Task: estimate the HSE06-D3(BJ)//r2SCAN+rVV10 with a CCSD(T) cluster correction result for the reaction O-H* + (O)2MoCl3* → (O)3MoCl2* + HCl (later ligand exchange; following O-H* + MoCl5 → O-MoCl4* + HCl and then O-H* + O-MoCl4* → (O)2MoCl3* + HCl; the grafted Mo is bonded to two O of the surface) on amorphous SiO2 with 4.1 OH per nm² (1.45 nm² cell) (remark: not checked against measurements; one patch of a glass that a learned potential made).
Answer: net reaction energy to the desorbed, separated products 0.95 eV, reaction energy to the adsorbed products, before desorption 0.87 eV and energy of desorption of the gaseous product 0.08 eV

Q: What does r2SCAN+rVV10 give for wurtzite-structure AlN with 6.25% anion-site occupancy by oxygen and 2.08% charge-compensating metal-site vacancies (film orientation: (0001), biaxial strain: +2%, cell: Al47N45O3)?
A: The volume/cation is 21.27 Å3, the c/a is 1.548, the average internal cell parameter u, in units of c is 0.3884 and the mean of the two in-plane normal stresses (positive in tension) is 8.5 GPa.

Task: estimate the ωB97M-V//r2SCAN+rVV10 result for CF2/AlN(0001) with NH2 and NH3 on the top-layer Al atoms in a 3:1 ratio (adsorbed without dissociation, 1.00/nm²) (remark: not checked against measurements; the slab has an unscreened polarization field; at best metastable, as a reacted form is lower in r2SCAN+rVV10).
Answer: binding energy to the surface (negative if bound) -0.14 eV

Task: estimate the optB88-vdW//rev-vdW-DF2 result for the decomposition of MoOCl4* to MoOCl3* + Cl* over silicon-terminated tetragonal MoSi2(112) with preadsorbed molybdenum (19.4 atoms/nm²) (supercell area of 1.24 nm²) (remark: the same calculation in rev-vdW-DF2 missed its lab check on clean surfaces' barriers; the saddle has no imaginary mode on a rigid slab; an earlier saddle may be higher; the top lies below the separated reactants or products).
Answer: transition-state energy referenced to the vapor-phase reactant -7.75 eV